{"compound": "Mn4Fe3Al", "space_group": "Immm, orthorhombic", "method": "r2SCAN", "K_0 [GPa]": 111}
{"compound": "BaPd2O4", "space_group": "I41/a, tetragonal", "method": "r2SCAN", "K_0 [GPa]": 98}
{"compound": "Ba4ZrNb9O18", "space_group": "I4/mmm, tetragonal", "method": "r2SCAN", "K_0 [GPa]": 191}
{"compound": "Sc3Sn", "space_group": "P63/mmc, hexagonal", "method": "r2SCAN", "K_0 [GPa]": 72}
{"compound": "Rh3SnB", "space_group": "Pm-3m, cubic", "method": "r2SCAN", "K_0 [GPa]": 216}
{"compound": "NbIrGe", "space_group": "Pnma", "method": "r2SCAN", "K_0 [GPa]": 242}
{"compound": "ErFeIr", "space_group": "Imma, orthorhombic", "method": "r2SCAN", "K_0 [GPa]": 158}
{"compound": "ullmannite-type PdSbS", "space_group": "P213", "method": "r2SCAN+rVV10", "K_0 [GPa]": 101}